PdMoF5 (Amm2, orthorhombic) was studied in r²SCAN+U, where its E_form equals -2.1 eV/atom.

Mn6AgZnC2 (Fm-3m) was studied in r2SCAN, where its E_form equals -0.1 eV/atom.

Within PBE, Ni9Al7 (Pm-3m) (no spin) is found to have an E_form of -0.6 eV/atom.

Within r²SCAN+rVV10, zero-dimensional perovskite Cs4SnBr6 is found to have an E_form of -1.7 eV/atom.

La2GeI2 (Pnma, orthorhombic) was studied in r²SCAN+rVV10, where its E_form equals -1.4 eV/atom.

Within r2SCAN, Na4HgTl (Fmmm, orthorhombic) is found to have an E_form of -0.1 eV/atom.

TiTa2Ge2 (P4/mbm, tetragonal) (no spin) was studied in r2SCAN, where its E_form equals -0.5 eV/atom.

KTaF6 (R-3, rhombohedral) was studied in HSE06, where its E_form equals -3.4 eV/atom.